Computed values

Task: estimate the r2SCAN+rVV10 result for CaBi<sub>2</sub> (Cmcm, #63).
Answer: states at the Fermi level 0.29 per eV per atom

Q: What does r2SCAN give for Y<sub>4</sub>PS<sub>3</sub> (Pm-3m, #221)?
A: The states at the Fermi level is 0.38 per eV per atom.